When trigonal BaPbTeO$_6$ (P312) is calculated with HSE06, the calculated least direct gap is 3.41 eV. When Ba(N3)2 (I422) is calculated with HSE06, the calculated least direct gap is 5.31 eV. When orthorhombic Lu$_2$W$_3$O$_{12}$ (Pbcn) is calculated with HSE06, the calculated least direct gap is 6.29 eV. We ran HSE06 on triclinic Ge$_2$SiH (P1) and found that its calculated least direct gap is 1.09 eV. We ran r²SCAN+rVV10 on monoclinic SnC$_2$O$_4$ (C2/c) and found that its calculated least direct gap is 2.85 eV. We ran HSE06 on cubic BaHgI$_2$ (Fm$\bar{3}$m) and found that its calculated least direct gap is 3.38 eV. We ran HSE06+D3 on orthorhombic BiOBr (Cmcm) and found that its calculated least direct gap is 3.60 eV and its density is 7.75 g/cm³. Experiment gives BiOBr (P4/nmm) a smallest direct gap of 3.0 eV (293 K, optical absorption). Experiment gives BiOBr (tetragonal, E0_1 type, P4/nmm) a density of 8.082 g/cm³. When orthorhombic Sm$_3$NbO$_7$ (Amm2) is calculated with HSE06 (remark: 4f levels left out), the calculated least direct gap is 4.50 eV.